DFT results

HSE run on bixbyite yttrium oxide, Ge atom occupying an Y lattice site complexed with a Ca atom occupying an Y lattice site (GeY–CaY), charge +1, spin 1/2, on the Y site with 6 O at a mean 2.28 Å and the Y site with 6 O at a mean 2.28 Å, about C1 symmetry, nucleus: Y with 6 O at 2.24 to 2.36 Å, 4.95 Å from the atom with the most spin (remark: the isotropic part lacks core polarization) finished: ⁸⁹Y isotropic hyperfine coupling constant = -0.85 MHz, ⁸⁹Y uniaxial hyperfine constant (A∥ − a_iso)/2 = -0.57 MHz